Calculated properties

When Se-site As (site 1 of 3) in Hg₄Cd₂S₃Se₃ (space group Cm, monoclinic) (16.7% As doping) is calculated with HSE06, the calculated energy separation between the highest filled and lowest empty states is 0.000 eV. When Pb₁₁GaS₂Te₁₀ (space group P1, triclinic) is calculated with PBEsol, the calculated energy separation between the highest filled and lowest empty states is 0.000 eV. We ran HSE06 on Al substituting for Zn (site 1 of 2) in CdHg3Zn2S6 (space group P3m1) (25% Al) and found that its calculated energy separation between the highest filled and lowest empty states is 0.000 eV. We ran TPSS on In substituting for Mg in MgCd3Po4 (space group I-42m) (1 in 4) and found that its calculated energy separation between the highest filled and lowest empty states is 0.000 eV. We ran r2SCAN+D3(BJ) on a neutral interstitial Cu atom in Al₅PAs₂Sb₂ (space group R3m, rhombohedral) (40-atom supercell) (remark: doubtful: the moment doesn't fit the electron count, so bands are partly filled on this k-mesh) and found that its calculated energy separation between the highest filled and lowest empty states is 0.000 eV. We ran revPBE0 on the neutral Sn vacancy in SnCd₂Br₆ (space group C2/m, monoclinic) (36-atom supercell) and found that its calculated energy separation between the highest filled and lowest empty states is 2.308 eV. We ran HSE06+D3(BJ) on a neutral S vacancy in Zr3SSe5 (space group P3m1) (36-atom cell) (remark: doubtful: the moment doesn't fit the electron count, so bands are partly filled on this k-mesh) and found that its calculated energy separation between the highest filled and lowest empty states is 0.000 eV, its net magnetic moment of the simulation cell (spin only) is 1.5 μ_B and its maximum site-projected spin moment is 0.189 μ_B. We ran MS0 on Cu-site Ru in copper zinc tin sulfide (space group I4̄2m, tetragonal) (1 out of 8) and found that its calculated energy separation between the highest filled and lowest empty states is 0.000 eV. We ran HSE06 on CuInS2 (space group R3m) and found that its calculated energy separation between the highest filled and lowest empty states is 0.066 eV. When Te-site S (next to 4 Hg) in ZnHg₃Se₂Te₂ (space group Pm, monoclinic) (1 out of 8) is calculated with HSE06, the calculated energy separation between the highest filled and lowest empty states is 0.000 eV. We ran GW (G0W0 from r2SCAN) on Hf-site W in hafnium dioxide (space group Pca2₁, orthorhombic) (1 out of 8) and found that its calculated energy separation between the highest filled and lowest empty states is 2.814 eV. We ran r2SCAN0 on Ge-site W in germanium(IV) sulfide (space group I4̄2d, tetragonal) (1 out of 10) and found that its calculated energy separation between the highest filled and lowest empty states is 2.268 eV.